DFT results

Q: What does r2SCAN give for the (201) surface of CuCdGaS3 (space group C2221)?
A: The specific surface energy is 0.56 J/m2.

Task: estimate the r2SCAN result for Fe3Ni12Zn(112) (space group P4/mmm, No. 123).
Answer: specific surface energy 2.43 J/m2

Q: What does r2SCAN give for Ca3Hg2(111) (space group P4/mbm, No. 127)?
A: The specific surface energy is 0.67 J/m2.

Q: What does r2SCAN give for GeSi7Ti4(101) (space group I2_12_12_1, No. 24)?
A: The specific surface energy is 1.92 J/m2.

Task: estimate the r2SCAN result for Hf3O8Si(100) (space group P-43m, No. 215).
Answer: specific surface energy 1.65 J/m2

Task: estimate the r2SCAN result for AlCuY(11-20) (space group P-62m, No. 189).
Answer: specific surface energy 1.46 J/m2

Task: estimate the r2SCAN result for Ca2MgNi16(01-11) (space group R3m, No. 160).
Answer: specific surface energy 1.87 J/m2

Task: estimate the r²SCAN+rVV10 result for Cu6GeIn(100) (space group Pmm2, No. 25).
Answer: specific surface energy 1.39 J/m2

Task: estimate the r2SCAN result for the (100) surface of Ba2Ir3O9 (space group I23).
Answer: specific surface energy 1.04 J/m2

Q: What does r2SCAN give for the (112) surface of Pt6Cu5Ge (space group Cmmm)?
A: The specific surface energy is 1.79 J/m2.

Q: What does r2SCAN give for Hf2NZn(0001) (space group P6_3/mmc, No. 194)?
A: The specific surface energy is 1.88 J/m2.

Q: What does r2SCAN give for the (116) surface of YCu2Ge2 (space group I4/mmm)?
A: The specific surface energy is 1.22 J/m2.

Task: estimate the r2SCAN result for Mo7Ti(001) (space group P4/mmm, No. 123).
Answer: specific surface energy 3.42 J/m2

Q: What does r2SCAN give for a (012) slab of strontium zinc oxide (SrZnO2) (space group Pnma, No. 62)?
A: The specific surface energy is 1.10 J/m2.

Q: What does r²SCAN+rVV10 give for the (110) surface of In7GaP8 (space group F-43m)?
A: The specific surface energy is 0.85 J/m2.

Task: estimate the r2SCAN result for BeSe4Zn3(331) (space group P-43m, No. 215).
Answer: specific surface energy 0.61 J/m2

Q: What does r2SCAN give for the (150) surface of BaZnOS (space group Cmcm)?
A: The specific surface energy is 0.57 J/m2.

Task: estimate the r2SCAN result for MoNb2(213) (space group I4/mmm, No. 139).
Answer: specific surface energy 2.82 J/m2

Task: estimate the r2SCAN result for N5Ti8(001) (space group P-4m2, No. 115).
Answer: specific surface energy 1.82 J/m2

Q: What does r2SCAN give for Mg3Te4Zn(221) (space group P-43m, No. 215)?
A: The specific surface energy is 0.51 J/m2.

Q: What does r2SCAN give for FeGaMn(10-13) (space group P6_3/mmc, No. 194)?
A: The specific surface energy is 1.66 J/m2.

Experiment gives GaAs (F-43m) a surface energy of 0.73 J/m² (single crystal, (110) face, indentation bend fracture).
Q: What does r²SCAN+rVV10 give for the (331) surface of zinc-blende GaAs (space group F-43m) (remark: may be polar)?
A: The specific surface energy is 1.13 J/m2.

Q: What does r2SCAN give for the (101) surface of RaCu2O2 (space group I41/amd)?
A: The specific surface energy is 0.77 J/m2.

Q: What does r2SCAN give for a (100) slab of barium bismuthate (BaBiO3) (space group Pm-3m, No. 221)?
A: The specific surface energy is 0.66 J/m2.

Task: estimate the r2SCAN result for Ga3O7P(01-11) (space group R3m, No. 160).
Answer: specific surface energy 1.47 J/m2

Task: estimate the r2SCAN result for HgMgSe2(010) (space group Pmn2_1, No. 31).
Answer: specific surface energy 0.21 J/m2

Task: estimate the r2SCAN result for Mg3O9Y4(0001) (space group R32, No. 155).
Answer: specific surface energy 1.21 J/m2

Q: What does r2SCAN give for Ni4SiY(131) (space group Cmmm, No. 65) (no spin)?
A: The specific surface energy is 1.99 J/m2.

Q: What does r2SCAN give for the (131) surface of Ti6N5 (space group C2/m)?
A: The specific surface energy is 1.64 J/m2.

Task: estimate the r2SCAN result for B2CoFe(102) (space group Pmc2_1, No. 26).
Answer: specific surface energy 2.20 J/m2

Task: estimate the r2SCAN result for GaGe3Ti2(115) (space group Amm2, No. 38).
Answer: specific surface energy 1.38 J/m2

Task: estimate the r2SCAN result for CuHfSi2(112) (space group P4/nmm, No. 129).
Answer: specific surface energy 1.84 J/m2